Computed values

r²SCAN gives a substitutional Bi impurity at the C site in 4H-carborundum (space group #186) (4H polytype, hexagonal (h) C site, charge +1) a smallest eigenvalue of the on-site force-constant matrix of Bi of 27.5 eV/Å², an intermediate principal on-site spring constant k_mid of bismuth of 28.0 eV/Å² and an on-site IFC of Bi (stiffest axis) of 28.0 eV/Å².